First-principles data

Compound	System	Method	Remark	Result
H-covered Si(001)-(2×1) with unrebonded SB step edges, apart from the reacting sites	reaction AsH3(g) → AsH2* + H* (dissociative adsorption) at two neighbouring atoms of a step's edge (bare Si and bare Si), 4.73 nm² simulation cell	transition-state theory on r2SCAN+rVV10	this method missed its lab check on barriers; a spin crossing wasn't calculated	log10 of the rate of crossing the barrier in s⁻¹ (from the gas at 1 Torr, per free site, 800 °C) 4.4; log10 of the rate of crossing the barrier in s⁻¹ (from the gas at 1 Torr, per free site, 1000 °C) 4.1; log10 of the rate constant of crossing the barrier in s⁻¹ (from the adsorbed state, 800 °C) 12.4; log10 of the rate constant of crossing the barrier in s⁻¹ (from the adsorbed state, 1000 °C) 12.5
adsorbate-free Mo (110) facet	O atom (in C4O4W; bonded to C) of the adsorbed product of the step W(CO)5* → W(CO)4* + CO* (earlier: W(CO)6 dissociates at its bond to CO), surface coverage 0.89 nm⁻²	PBEsol ΔSCF on r2SCAN+rVV10 geometries	its lab check passed, but had no case like this; the product may have lower forms; a charge-transfer final state, so the main line may lie higher	core-level O 1s binding energy (from the Fermi level, calibrated to one measured line) 532.26 eV